First-principles data

4H-SiC in P63mc, Mg on Si's site, 4H polytype, charge -1, spin 1/2, on the quasi-cubic site of Si, about Cs symmetry, nucleus: C with 3 Si at 1.82 to 1.83 Å and 1 Mg at 2.08 Å, 3.45 Å from the atom with the most spin, mean of 2 alike by DFT-HSE06 -> smallest-magnitude principal component of the carbon-13 HFC tensor -0.55 MHz, principal ¹³C hyperfine coupling constant of intermediate magnitude -0.74 MHz, largest-magnitude principal component of the carbon-13 HFC tensor 19.5 MHz, core-polarization contribution to the ¹³C isotropic hyperfine coupling constant -7.59 MHz